Calculated properties

| crystal | symmetry | case | functional | remark | result |
|---|---|---|---|---|---|
| CaAu10Cu2 | P-1 | neutral Cu vacancy, 26-atom cell, from the pure elements | LDA | doubtful: it includes the strain energy of another functional's geometry | formation enthalpy 1.7 eV |
| HfNiP | Pnma | (010) surface, 3.7 Å film | TM | - | N(E) within ~0.2 eV of E<sub>F</sub> 0.745 states/eV per atom |